According to r2SCAN, La4NiZn3 in P4/mmm, #123 has a La-5d N(EF) per eV per La atom of 1.19, a La-4f N(EF) per eV per La atom of 0.11, a Ni-3d N(EF) per eV per Ni atom of 0.42 and a Zn-3d N(EF) per eV per Zn atom of 0.020.
At the r2SCAN level, Rh7Sn3B2 in Cmmm shows a Rh-4d N(EF) per eV per Rh atom of 0.49, a Sn-5s N(EF) per eV per Sn atom of 0.025, a Sn-5p N(EF) per eV per Sn atom of 0.12 and a B-2p N(EF) per eV per B atom of 0.021.
According to r2SCAN, Y4GaCSb in Cmcm, #63 has an Y-4d N(EF) per eV per Y atom of 0.15, a Ga-4s N(EF) per eV per Ga atom of 0.005, a Ga-4p N(EF) per eV per Ga atom of 0.13, a C-2p N(EF) per eV per C atom of 0.022, a Sb-5s N(EF) per eV per Sb atom of 0.003 and a Sb-5p N(EF) per eV per Sb atom of 0.017.
At the r2SCAN level, Ca2Cu3Al in P63/mmc, #194 shows a Ca-3d N(EF) per eV per Ca atom of 0.49, a Cu-3d N(EF) per eV per Cu atom of 0.10 and an Al-3p N(EF) per eV per Al atom of 0.81.